C-site vacancy close to the SiO2/4H-SiC interface, model 3 with SiO2 on both polar faces, SiO2 on silicon-face (0001) 4H-SiC, site in the SiC 1.2 Å away from interface 1, with 4 nearest-neighbour Si; HSE06 hybrid DFT (remark: one site in one model); total spin moment in charge state -1 1 Bohr magnetons; minimum silicon–silicon separation across the vacancy in the -1 charge state 2.55 Å; largest atomic Hirshfeld spin population, on Si, charge state -1 0.27 Bohr magnetons
hexagonal niobium disilicide (space group P6_222, hexagonal), palladium diffusing by the vacancy mechanism, Si-site substitutional–vacancy pair, vacancy also on the Si site; r2SCAN meta-GGA; Bader charge of Pd in the lowest-energy configuration -0.70 e; m_Pd, lowest-energy state 0 Bohr magnetons; ΔV_rel (ground state) 1.6 Å^3; shortest Pd–Si interatomic distance in the most stable configuration 2.55 Å; shortest Pd–Nb interatomic distance in the most stable configuration 2.60 Å
amorphous Ga-Zn oxide (Ga:Zn = 1:1), Ga atom (bonded to 5 O; 3.35 Å from the defect) at an O vacancy holding one H (charge -1; as H on metal; the missing O was bonded to 1 Ga and 3 Zn; nearest metals Zn at 1.7 Å, Zn at 1.9 Å, Ga at 2.2 Å, Zn at 2.6 Å and Ga at 3.2 Å); LAK on r²SCAN geometries (remark: such values missed their lab check; a learned potential made the glass; metals trap two of the electrons; the sign means little, as η is near 1); ⁷¹Ga NMR quadrupolar coupling parameter C_Q -7.9 MHz
alpha-gallium nitride, fluorine–germanium complex (F(i)–Ge(Ga)), charge +1, spin 1/2, about C1 symmetry, nucleus: Ge with 4 N at 1.89 to 1.91 Å, part of the defect, 4.11 Å from the atom with the most spin; DD-PBE0 on HSE06 geometries (remark: this charge is never the stable one); ⁷³Ge quadrupolar coupling constant -12.3 MHz; local spin population from Voronoi analysis 0.000 electrons
F-43m GaAs with [Zr_Ga] = 1.4×10²¹ cm⁻³ (6.25% of Ga sites), neutral dopants on a regular lattice, r2SCAN cell of the dopant-free crystal, SOC off; HSE06 on r²SCAN geometries (remark: not checked against measurements); mean energy of the third-lowest minority-spin Zr d level in the conduction band (above the valence band edge) 4.42 eV; bottom of the third-lowest minority-spin Zr d level in the conduction band (above the valence band edge) 4.42 eV; top of the third-lowest minority-spin Zr d level in the conduction band (above the valence band edge) 4.43 eV; filling of the third-lowest minority-spin Zr d level in the conduction band 0.0 %; share on Zr of the third-lowest minority-spin Zr d level in the conduction band 42 %
beta-gallium oxide, titanium–aluminum complex (Ti(Ga)–Al(Ga)), charge 0, spin 1/2, on the Ga site with 6 O at a mean 2.00 Å and the Ga site with 6 O at a mean 2.00 Å, about C1 symmetry, nucleus: O with 2 Ga at 1.82 to 1.93 Å and 1 Ti at 2.01 Å, 2.01 Å from the atom with the most spin; r²SCAN on HSE06 geometries (remark: the sign means little, as η is near 1); CQ(¹⁷O) -3.73 MHz
transition state of the gas-phase abstraction reaction between SiH(CH3)3 and CH3 to give SiH(CH2)(CH3)2 and CH4, on the doublet surface; ωB97X-D3(BJ); imaginary frequency magnitude 1802 cm^-1; Σq_Hirshfeld (atoms of reactant 1) 0.01 e; net spin population on the first reactant fragment 0.49
gas-phase reaction Ta(NH2)2Br3 + NH3 → Ta(NH2)3Br2 + HBr; transition-state theory with Eckart tunneling on ωB97M-V//ωB97X-D3(BJ) (remark: this method missed its lab check on rates); log10 of the per-collision reaction probability at 100 °C in the high-pressure limit -8.9; log10 of the per-collision reaction probability at 200 °C in the high-pressure limit -8.0; log10 of the per-collision reaction probability at 300 °C in the high-pressure limit -7.4; log10 of the per-collision reaction probability at 400 °C in the high-pressure limit -6.9
clean Ge(100)-p(2×2) with buckled dimers, Sn atom (in C6H18N3Sn; bonded to 3 N, and to Ge of the surface) of the adsorbed product of the step Sn(NMe2)4 → Sn(NMe2)3* + NMe2*, adsorbate coverage of 0.78 per nm²; r²SCAN+rVV10 (remark: the product may have lower forms); min. Sn-N bond distance 2.05 Å; longest Sn-N bond distance 2.32 Å; distance from adsorbate Sn to the bonded surface Ge atom 2.66 Å; vertical distance above the highest heavy atom of the adsorbate-free surface 1.6 Å
ordered Hf0.5Zr0.5O2 (space group Cmmm, orthorhombic), manganese atom occupying a zirconium lattice site (Mn(Zr)); DD-RSH-CAM (remark: this method missed its lab check); lowest stable defect charge state -2 e
Si(110) slab with H atoms on the remaining surface sites, band of the umbrella of CH3 bonded to Si (one mode per cell) at the reacting site after the step Ga(CH3)3(g) → Ga(CH3)2* + CH3* (at two bonded surface atoms (bare Si and bare Si)), lateral cell size 1.3 nm²; rev-vdW-DF2 (remark: not checked against measurements; the product may have lower forms); out-of-plane IR intensity per cell 4.0 km/mol
AlN(0001) with 3/4 ML of F (1 ML = one per top-layer Al atom), surface Al atom (bonded to F and 3 N; 1.7 Å below the adsorbate-free surface's top heavy atom; one of 5 alike) beside intact adsorbed SiH2Cl2, adsorbate coverage of 1.00 per nm²; HSE06 ΔSCF on r²SCAN+rVV10 geometries (remark: its lab check passed, but had no case like this; the slab has an unscreened polarization field; the slab's own field lowers the top's lines by roughly 0.55 eV against the substrate's; at best metastable, as a reacted form is lower; a bond of the surface opens); ΔEB(Al 2p3/2) relative to the substrate line -0.37 eV
zinc-blende GaP (space group F-43m), Ag on Ga's site, net spin 2 μB at charge 0 and 1 μB at charge -1; HISS (remark: the spin is unsure; from an extrapolated curve; such barriers missed their lab check, and real ones can be far lower); classical hole trapping barrier from configuration-coordinate potential energy curves, defect charge -1 before capture 0.32 eV
rutile titanium dioxide (space group P4_2/mnm, tetragonal), nickel atom occupying a titanium lattice site (Ni(Ti)), charge +1, spin 1/2, about C1 symmetry, nucleus: Ni with 6 O at 1.85 to 1.89 Å, part of the defect, 1.85 Å from the atom with the most spin; r²SCAN on HSE06 geometries (remark: not checked against measurements; this charge is never the stable one; the ground state is unsure); NQCC of ⁶¹Ni -5.65 MHz
CH3COOH + Si(OH)3(N(SiH3)2) → Si(OH)3(OC(O)(CH3)) + SiH3(NHSiH3) (aqueous phase), 1 molar in pure water, molecules treated as undissociated, explicit solvent omitted; PBE0-D3(BJ)/SMD//B3LYP-D4 (remark: checked against only a few measurements); Gibbs free energy of reaction at 25 °C -12.4 kJ/mol
reaction Al(Me-amd)Cl* → AlCl* + Me-amd* on Al/Cu-terminated η2-CuAl(001) (axes b < c < a), Me-amd: N,N'-dimethylacetamidinate; rev-vdW-DF2 (remark: the saddle has no imaginary mode on a rigid slab); Al-N separation at the saddle point for the dissociating bond 3.48 Å; zero-point energy contribution to the forward activation barrier 0.01 eV
reaction intermediate of TaI5 + TiCl4 → TaClI4 + TiCl3I (ligand exchange, gas phase), singlet state, old and new bonds both present; ωB97X-D3(BJ); r(Ti–I) for the bond made in the reaction 2.83 Å; Mayer bond order of the Ti–I bond formed in the reaction 0.58
α-cristobalite SiO2 (101) with silanol number αOH = 4.9 nm⁻² (single silanols), C atom (in a molecule with no bond to the surface; bonded to 3 H and C) of intact adsorbed Si(nPr)(OMe)3, adsorbate coverage of 0.61 per nm²; r²SCAN+rVV10; length of the C–H bond 1.09 Å; bond length d(C-C) 1.52 Å; vertical distance above the highest heavy atom of the adsorbate-free surface 6.2 Å
surface reaction Si3H8* → SiH3SiHSiH3* + H* on the silicon-terminated (111) face of C54-phase TiSi2 at an initial N(CH3)2 coverage of 3.7 per nm², simulation cell of 1.36 nm² in the surface plane; harmonic transition-state theory on RPBE//rev-vdW-DF2 (remark: the layer rearranges into a higher form than its reference, and a lower one may exist; any barrier to entering the layer is left out); log10 of the reactive sticking probability at 300 °C, assuming no blocking by the layer -21.5
reaction AlH3(N(CH3)3)* → AlH3* + N(CH3)3* on Mo(110) precovered with 2.3 acac per nm², 1.75 nm² cell, acac: acetylacetonate; harmonic transition-state theory on r²SCAN+rVV10//rev-vdW-DF2 (remark: the same calculation in rev-vdW-DF2 missed its lab check on clean surfaces' barriers; it may split as it lands; the layer has a lower arrangement that the search missed; only an estimate, as no saddle converged; may be too fast, as any rise to the separated fragments isn't counted); log10 kf(200 °C) in s⁻¹ -1.5; log10 kf(300 °C) in s⁻¹ 1.3; log10 kf(400 °C) in s⁻¹ 3.3
adsorbed SiH2Cl on Me-amd-precovered (3.2 nm⁻²) Co/Si-terminated CoSi(100), 1.56 nm² cell, Me-amd: N,N'-dimethylacetamidinate; optB88-vdW//rev-vdW-DF2 (remark: the same calculation in rev-vdW-DF2 missed its lab check on clean surfaces; the layer has a lower arrangement that the search missed; the clean surface's cell may differ in width); adsorption energy penalty vs. the clean surface (positive = weaker binding) 0.50 eV
amorphous-phase HfSiO4, reaction Si-O + HCl → Si-Cl + H-O of one molecule with one Si-O bond, saddle point for a typical Si–O bond (1.65 Å), Si coordinated by 4 O, leaving O coordinated by 1 Si and 2 Hf, angles to the bond 125° and 137°; r²SCAN+rVV10 (remark: a learned potential made the glass; the highest of 2 saddles; leaves out any barrier to the bond's final parting); Si(attacked)–O(leaving) distance 1.77 Å; internuclear distance r between the attacked silicon and the chlorine of the attacking molecule 2.38 Å; Cl(molecule)–H(transferred) distance 2.43 Å; leaving O–transferred H separation 0.98 Å
the reaction AlCl3* → AlCl2* + Cl* on Al/Sc-terminated Al3Sc(111) precovered with 2.5 Me-amd per nm², 2.03 nm² cell, Me-amd: N,N'-dimethylacetamidinate; harmonic transition-state theory on optB88-vdW//rev-vdW-DF2 (remark: the same calculation in rev-vdW-DF2 missed its lab check on clean surfaces' barriers; the layer rearranges into a higher form than its reference, and a lower one may exist; the saddle has no imaginary mode on a rigid slab; may be too fast, as any rise to the separated fragments isn't counted); log10 kf(200 °C) in s⁻¹ 8.1; log10 kf(300 °C) in s⁻¹ 8.9; log10 kf(400 °C) in s⁻¹ 9.5
atomic Cl adsorbed on Ru/Si-terminated CsCl-type RuSi(110) precovered with 16.5 Ru per nm², simulation cell of 0.97 nm² in the surface plane; RPBE//rev-vdW-DF2 (remark: the same calculation in rev-vdW-DF2 missed its lab check on clean surfaces; the surface itself rearranges; the program warned about an electronic state); ΔE_ads (negative for stable adsorption) -3.64 eV; adsorption energy penalty vs. the clean surface (positive = weaker binding) -1.12 eV
a-InZnO (In:Zn = 5:1), O atom (neighbours In at 2.14 Å (which has 5 O), In at 2.18 Å (6 O), In at 2.18 Å (6 O), In at 2.37 Å (6 O); 3.35 Å from the defect) at an O vacancy (charge +2; the missing O was bonded to 2 In and 1 Zn; nearest metals Zn at 2.1 Å, In at 2.5 Å, In at 2.5 Å, Zn at 2.6 Å and In at 3.4 Å); HSE06 on r²SCAN geometries (remark: such values missed their lab check; a learned potential made the glass); NQCC C_Q for ¹⁷O -1.63 MHz; η (EFG) 0.24
an extra He atom in amorphous Ti35Al15N50, mean over cells, without zero-point energy; r2SCAN meta-GGA (remark: not checked against measurements; the glass itself settled at a site, which makes this unsure; leaves out a cell with no converged saddle; for H in metallic glasses such barriers are mostly above the measured ones; a learned potential made the glass); activation barrier for diffusion 1.99 eV
H_i defect in amorphous In-Ga-Zn oxide, cation ratio In:Ga:Zn = 2:3:1, model 3 (174 atoms/cell); r²SCAN + transition-state theory (remark: a learned potential made the glass; not checked against measurements); ratio of proton to deuteron diffusion coefficients at 100 °C 3.7; ratio of proton to deuteron diffusion coefficients at 300 °C 1.9; ratio of proton to deuteron diffusion coefficients at 400 °C 1.7
a single S adatom on Ru(10-10); r²SCAN+rVV10 (remark: not checked against measurements; the slab's magnetism may be an artefact); ΔE_ads from the free atom (negative = exothermic) -6.194 eV
amorphous oxide with a metal composition of In:Ga:Zn = 1:2:1, O atom (neighbours Ga at 1.84 Å (which has 4 O), Ga at 1.90 Å (5 O), In at 2.39 Å (5 O)), defect-free, melt-quenched sample 6, broadened by 1 eV, energy scale aligned to the experimental peak of ZnO; LAK with a full core hole on r²SCAN geometries (remark: not checked against measurements; a learned potential made the glass); O K-edge XANES peak height (absolute cross section, peak 1 of 2) 1.06 Mb; cross section at the 2nd of 2 maxima in the O K-edge NEXAFS 0.41 Mb
monoclinic HfO2 (space group P21/c), In on Hf's site next to Ti on Hf's site, charge 0, spin 1/2, about C1 symmetry, nucleus: O with 1 Ti at 2.05 Å, 1 Hf at 2.21 Å and 1 In at 2.34 Å, with the most spin; HSE06 hybrid DFT (remark: a lower, rearranged state exists); a_iso(¹⁷O) -47.2 MHz; axial component of the ¹⁷O hyperfine tensor, (A∥ − A_iso)/2 -126 MHz; CQ(¹⁷O) -14.3 MHz; quadrupole asymmetry parameter 0.34; local spin population from Voronoi analysis 0.858 electrons; Ns↑ − Ns↓ in the atom's PAW sphere 0.012 electrons
As vacancy complexed with 2 F near the Al2O3/As-terminated In0.5Ga0.5As(001) heterointerface, 1.1 Å beneath the top (001) surface of In0.5Ga0.5As, As-terminated, in contact with Al2O3, interface 1; HISS (remark: one site in one model; shallow levels aren't counted); stable charge state across the In0.5Ga0.5As band gap 1 e
orthorhombic Hf0.5Zr0.5O2(100) on amorphous SiO2, Si atom (bonded to 3 O at 1.61 to 1.66 Å and 1 Si at 2.27 Å; 2.6 Å from the defect's centre; 1.6 Å into the amorphous SiO2 from the interface) at an O vacancy (charge 0; 0.6 Å into the amorphous SiO2 from the interface) in a stack; HSE06 ΔSCF (remark: atoms' shifts narrowly missed their lab check; one small model of the interface; the alloy is an ordered stand-in; includes a wider rearrangement of the stack; the frozen core made Si's shifts 12% too large in test molecules); Si 2p core-level shift (CLS) referenced to the same atom in the defect-free cell -1.04 eV